Computed values

Mo2C (space group Pbcn), ζ-Fe2N-type structure, axes a < c < b, in tension along [010], other stresses relaxed; PBEsol (remark: past the first instability in r2SCAN); true tensile stress (at 12.5% tensile strain): 34.0 GPa; true tensile stress (at 15% tensile strain): 36.2 GPa; true tensile stress (at 17.5% tensile strain): 36.7 GPa; true tensile stress (at 20% tensile strain): 36.4 GPa; true tensile stress (at 22.5% tensile strain): 36.6 GPa; true tensile stress (at 25% tensile strain): 36.8 GPa
splitting of adsorbed SiF₂I₂ into adsorbed SiFI₂ and one fluorine adatom on the silicon-terminated (210) face of HfSi (axis lengths b < c < a); optB88-vdW//rev-vdW-DF2 (remark: the same calculation in rev-vdW-DF2 missed its lab check; an adsorbate has partly split; it probably has a faster way to split); activation barrier from the adsorbed reactant: 0.74 eV
rutile GeO2 (P42/mnm) with Cl on 2.08% of the O sites (1.5×10²¹ cm⁻³), periodic array of neutral dopants, at the undoped r2SCAN lattice, no spin-orbit coupling; HSE06 on r²SCAN geometries (remark: this method missed its lab check); Fermi level above the valence band edge: 4.888 eV; rise of the absorption edge: 1.408 eV; optical effective mass of the electrons: 0.458 m_e; unscreened plasma energy: 2.12 eV
the reaction CH3OH* → CH3O* + H* on Ru(10-15) precovered with 1.2 chd per nm², 1.69 nm² cell, chd: 1,3-cyclohexadiene; rev-vdW-DF2 (remark: this method missed its lab check on clean surfaces' barriers); activation barrier from the adsorbed reactant: 0.55 eV; reverse activation barrier from the separately adsorbed products: 1.45 eV
a-InGaZnO (In:Ga:Zn = 2:1:1), In atom (bonded to 5 O; 3.53 Å from the defect) at an O vacancy (charge +2; the missing O was bonded to 3 In and 1 Zn; nearest metals In at 2.2 Å, In at 2.4 Å, In at 2.4 Å, Zn at 2.9 Å and Ga at 3.5 Å); r²SCAN (remark: not checked against measurements; a learned potential made the glass; includes a lasting rearrangement of the glass; without the cell's charged background, about 0.2 eV higher per unit of positive charge; with the core hole its sign may differ); initial-state In 1s binding-energy shift (relative to its element's mean in the defect-free film): 0.25 eV; initial-state In 1s binding-energy shift (relative to the same atom without the defect): 0.03 eV
amorphous InZnO_x (In/Zn = 5/1), O atom (bonded to 3 In and 1 Zn at 2.01 to 2.31 Å), defect-free, melt-quenched sample 3; r²SCAN with semicore states (remark: such values missed their lab check; a learned potential made the glass); quadrupole coupling C_Q of ¹⁷O: -1.76 MHz
a-InGaZnO (In:Ga:Zn = 3:1:1), O atom (bonded to 3 In; to 3 In and 1 Ga without the defect; 2.58 Å from the defect) at an O vacancy (charge +2; the missing O was bonded to 4 In; nearest metals In at 2.2 Å, In at 2.6 Å, In at 2.7 Å, In at 3.1 Å and In at 3.6 Å); HSE06 on r²SCAN geometries (remark: such values missed their lab check; a learned potential made the glass); quadrupole coupling C_Q of ¹⁷O: 5.54 MHz
near-interface V_Ga, fully strained (pseudomorphic) In<sub>0.5</sub>Ga<sub>0.5</sub>As on InP(001), 2.3 Å deep in In<sub>0.5</sub>Ga<sub>0.5</sub>As, measured from interface 1, 4-fold coordinated by As; HSE06 (remark: one site in one model; the defect moves or rebonds away from this site); net spin moment (charge state +2): 1 μB; shortest distance across the vacancy, As-As (charge state +2): 2.46 Å; largest Hirshfeld spin of one atom, on In (charge state +2): 0.22 μB
HfZrO4 (space group Pc), Ga on Hf's site next to W on Hf's site, polar orthorhombic phase, Hf and Zr in alternate (001) planes, charge -1, spin 1, about C1 symmetry, nucleus: Zr with 7 O at 2.08 to 2.29 Å, 3.38 Å from the atom with the most spin; PBEsol on HSE06 geometries (remark: hardly checked against measurements for such a metal; the isotropic part lacks core polarization); axial ⁹¹Zr hyperfine coupling b (A∥ = a + 2b): -0.56 MHz
Sn-O bond breaking by F⁻(aq) in SnO<sub>2</sub> modeled as a Sn(OH)F<sub>2</sub>-OSn(OH)<sub>3</sub> cluster, 1 M etchant, 3 more waters treated explicitly, bond from the metal to the incoming group forms first; LC-ωPBE-D3(BJ)/SMD//B3LYP-D4 (remark: this method missed its lab check; the change with temperature is unreliable; the metal has fewer neighbors than in many solids, so may react far more easily than its film; the metal may hold too few waters; ωB97M-V's barriers on metals are below measured ones; forms with a further bridge, which can be much lower, were left out); log10 of the Eyring rate per bond in s⁻¹ (80 °C, 1 mol/L of etchant): 2.3
α-cristobalite SiO<sub>2</sub>(101) with a single-silanol density of 4.9 nm⁻², band of the Si-O stretch of OH bonded to Si (mixed with the motion of the slab's own bonds; 2 modes per cell) at the reacting site before the step O-SiH2I* + H2O → O-SiH2(OH)* + HI (earlier: SiH2I2 binds at O-H and loses I as HI), cell area 1.6 nm²; r²SCAN+rVV10; mean length of the stretching bonds: 1.626 Å; Cartesian force constant between the bond's two atoms (along the bond): 26.9 eV/Å²; share of the named motion in the band: 68 %
amorphous InGaO_x (In/Ga = 1/5), Ga atom (bonded to 4 O; 3.75 Å from the defect) at interstitial H (charge -1; as a hydroxyl; nearest metals Ga at 2.5 Å, In at 2.7 Å, Ga at 2.7 Å, Ga at 2.9 Å and Ga at 2.9 Å); LAK on r²SCAN geometries (remark: such values missed their lab check; a learned potential made the glass; metals trap two of the electrons, and in HSE06 such forms are almost never as stable as charge +1); quadrupole coupling C_Q of ⁷¹Ga: -15.0 MHz
amorphous InZnO_x (In/Zn = 2/1), H atom (neighbours In at 1.87 Å (which has 5 O), In at 1.99 Å (5 O); nearest O at 2.45 and 2.68 Å) at an O vacancy holding two H (charge 0; as two H on metals; the missing O was bonded to 4 In; nearest metals In at 1.9 Å, In at 2.1 Å, In at 2.4 Å, In at 2.6 Å and In at 3.4 Å); LAK on r²SCAN geometries (remark: such values missed their lab check, which had only other elements; a learned potential made the glass); quadrupole coupling C_Q of ²H: 0.059 MHz; field-gradient asymmetry η: 0.15
wurtzite AlN, oxygen-for-nitrogen substitution complexed with a titanium-for-aluminum substitution, charge +1, spin 1/2, about Cs symmetry, nucleus: Al with 4 N at 1.89 to 1.90 Å, 3.18 Å from the atom with the most spin, mean of 2 alike; HSE06; quadrupole coupling eQVzz/h of ²⁷Al: 1.28 MHz; field-gradient asymmetry η: 0.14; net spin on the atom (in its Voronoi cell): 0.004 electrons; net p spin on the atom (in its PAW sphere): 0.001 electrons
amorphous Ga-Zn oxide (Ga:Zn = 5:1), O atom (bonded to 3 Ga and 1 Zn at 1.85 to 2.19 Å), defect-free, quenched sample 8; r²SCAN with semicore states (remark: such values missed their lab check; a learned potential made the glass; the sign means little, as η is near 1); quadrupole coupling C_Q of ¹⁷O: 1.88 MHz
Hf(N(CH3)2)3(NH2)Cp adsorbed on Hf/N-terminated HfN(100); optB88-vdW//rev-vdW-DF2 (remark: the same calculation in rev-vdW-DF2 missed its lab check); formation energy (against Hf(s), CH4(g), NH3(g) and H2(g)): 4.22 eV